Computed values

[r2SCAN+U] Li₆CoV(CO₃)₂(PO₄)₂ (space group Pm, No. 6): largest spin moment within a sphere = 2.61 μB
[r2SCAN meta-GGA] FeBi₂ (space group I4/mcm, No. 140): largest spin moment within a sphere = 2.98 μB
[r2SCAN+rVV10] MnRhTe4 (space group P2/m): largest spin moment within a sphere = 3.61 μB
[r2SCAN+U] CaMgMnO₄F (space group C2/c, No. 15): largest spin moment within a sphere = 1.56 μB
[r2SCAN+rVV10] Cd4MnTe5 (space group I-4): largest spin moment within a sphere = 4.37 μB
[r2SCAN meta-GGA] Ba₂CuO₃ (space group Immm, No. 71): largest spin moment within a sphere = 0.41 μB
[r2SCAN meta-GGA] Ca₂MnPd₄As₃ (space group P-4m2, No. 115): largest spin moment within a sphere = 4.16 μB
[r2SCAN+U] K₂Mn₂O₃ (space group P2₁/c, No. 14): largest spin moment within a sphere = 3.91 μB, best other order less best altermagnet = -30 meV per magnetic atom
[r2SCAN+U] La₂NiO₃F₂ (space group Cccm, No. 66): largest spin moment within a sphere = 1.67 μB, mean spin splitting in the top 1 eV of filled states = 0.016 eV, mean spin splitting in the bottom 1 eV of empty states = 0.022 eV, best other order less best altermagnet = -0.2 meV per magnetic atom
[r2SCAN+U] Li5VO4 (space group P-1): largest spin moment within a sphere = 1.53 μB
[r2SCAN meta-GGA] FeRh₆Al (space group C2/m, No. 12): largest spin moment within a sphere = 3.35 μB
[r2SCAN+U] Ca₂Mn₂O₅ (space group Pbam, No. 55): largest spin moment within a sphere = 3.15 μB, best other order less best altermagnet = -96 meV per magnetic atom
[r2SCAN meta-GGA] Cr₂RhPt₉ (space group P4/mmm, No. 123): largest spin moment within a sphere = 3.17 μB
[r2SCAN meta-GGA] NaCoTiSe₃ (space group P2₁/m, No. 11): largest spin moment within a sphere = 1.80 μB
[r2SCAN meta-GGA] ZnCrPa₂O₈ (space group C2/m, No. 12): largest spin moment within a sphere = 1.65 μB
[r2SCAN meta-GGA] Sr₂MnAlS₅ (space group P1, No. 1): largest spin moment within a sphere = 3.67 μB, best other order less best altermagnet = -86 meV per magnetic atom